Calculated properties

the reaction Mo(PhEt)2* + O* → Mo(PhEt)* + cyclo[C(CH2CH3)CHCH(O)CHCHCH]* on Mo(111) (PhEt: ethylbenzene) was studied in harmonic transition-state theory on r²SCAN+rVV10//rev-vdW-DF2 (remark: the same calculation in rev-vdW-DF2 missed its lab check on barriers; an adsorbate's ring lies on the surface, and has nearly left its metal; the barrier may be far too high, as the path may not begin at the reactant's lowest pose; only an estimate, as no saddle converged), where its log₁₀(k1/s⁻¹), forward step, per site with θ = 1 for each adsorbed reactant, T = 200 °C equals 7.0, its log₁₀(k1/s⁻¹), forward step, per site with θ = 1 for each adsorbed reactant, T = 300 °C equals 8.0 and its log₁₀(k1/s⁻¹), forward step, per site with θ = 1 for each adsorbed reactant, T = 400 °C equals 8.6.
Within harmonic transition-state theory on r²SCAN+rVV10//rev-vdW-DF2, the dissociation of adsorbed CH3CH(CH3)OH into adsorbed CH3CH(CH3)O and H on Cl-precovered Ru(0001) (5.9 Cl atoms per nm²) (1.02 nm² cell) (remark: the same calculation in rev-vdW-DF2 missed its lab check on clean surfaces' barriers; may be too fast, as any rise to the separated fragments isn't counted) is found to have a log₁₀ of the forward rate constant kf (s⁻¹) at 200 °C of 3.0, a log₁₀ of the forward rate constant kf (s⁻¹) at 300 °C of 4.7 and a log₁₀ of the forward rate constant kf (s⁻¹) at 400 °C of 5.9.
the reaction CH3OH* + F* → CH3O* + HF* on Ir(211) precovered with 12.8 F per nm² (1.09 nm² cell) was studied in harmonic transition-state theory on optB88-vdW//rev-vdW-DF2 (remark: the same calculation in rev-vdW-DF2 missed its lab check on clean surfaces' barriers; the layer rearranges into a higher form than its reference, and a lower one may exist), where its log₁₀(k1/s⁻¹), forward step, per site with θ = 1 for each adsorbed reactant, T = 200 °C equals 5.9, its log₁₀(k1/s⁻¹), forward step, per site with θ = 1 for each adsorbed reactant, T = 300 °C equals 7.2 and its log₁₀(k1/s⁻¹), forward step, per site with θ = 1 for each adsorbed reactant, T = 400 °C equals 8.1.
the reaction CF3C(O)O* → CF3CO* + O* on Rh(100) was studied in harmonic transition-state theory on rev-vdW-DF2 (remark: this method missed its lab check on barriers), where its log₁₀ of the forward rate constant kf (s⁻¹) at 200 °C equals 4.9, its log₁₀ of the forward rate constant kf (s⁻¹) at 300 °C equals 6.2, its log₁₀ of the forward rate constant kf (s⁻¹) at 400 °C equals 7.1 and its common logarithm of the rate constant of the back reaction in s⁻¹ per site, at 300 °C and unit coverages equals 3.7.